At the r2SCAN+U+rVV10 and HSE06 level, V3O7 (Pmmn) shows a static k value of 16.2.
According to r²SCAN, Ca$_{2}$ZnN$_{2}$ (I4/mmm) has a percent change in lattice parameter a per 1% change in volume of 0.39 and a percent expansion of the c axis for 1% volume expansion of 0.21.
At the r²SCAN level, Nb9O21(PO4) (I-4) shows a first-neighbor distance r(P–O) of 1.54 Å and a first-neighbor distance r(Nb–O) of 1.78 Å.
According to r2SCAN+SOC, free carriers (electrons) in BiGaTeO$_{6}$ (P312) has a thermoelectric power (TEP) at 300 K with doping of 1e+18 per cubic centimetre of -450 μV/K, a thermoelectric power (TEP) at 300 K with doping of 1e+19 per cubic centimetre of -258 μV/K, a thermoelectric power (TEP) at 300 K with doping of 1e+20 per cubic centimetre of -112 μV/K and a thermoelectric power (TEP) at 300 K with doping of 1e+21 per cubic centimetre of -36 μV/K.
At the r²SCAN level, YMgAlS$_{4}$ (Imma) shows an Al a-axis RMS displacement at 298 K of 0.084 Å, an rms vibrational amplitude of Al in the b direction at 298 K of 0.086 Å, a √⟨u_c²⟩ of Al at 298 K of 0.086 Å, a S a-axis RMS displacement at 298 K of 0.089 Å, an rms vibrational amplitude of S in the b direction at 298 K of 0.093 Å and a √⟨u_c²⟩ of S at 298 K of 0.092 Å.
At the r2SCAN+SOC level, free carriers (electrons) in CaTiSi$_{2}$O$_{7}$ (C2) (remark: The electrons are so heavy that they may hop rather than move in bands, which the calculation assumes) shows a peak thermoelectric power factor per relaxation time at 300 K of 4.0 ×10¹⁰ W/(m K² s), a peak thermoelectric power factor per relaxation time at 600 K of 4.3 ×10¹⁰ W/(m K² s) and a peak thermoelectric power factor per relaxation time at 900 K of 4.9 ×10¹⁰ W/(m K² s).
According to r2SCAN+U, Mg$_{2}$VO$_{3}$ (Immm) (at 600 kelvin) has a cutoff frequency for 50% of the phonon heat transport of 139 cm^-1 and a cutoff frequency for 90% of the phonon heat transport of 325 cm^-1.
According to r²SCAN, Hf5Te4 (I4/m) has a zero-point volume expansion of 0.27 % of volume, an average atomic volume at 300 K of 24.47 Å3/atom, a ρ(300 K) of 10.58 g/cc, a static bulk modulus of 83 GPa, a volumetric elastic modulus at 0 K of 82 GPa and a volumetric elastic modulus at 300 K of 80 GPa.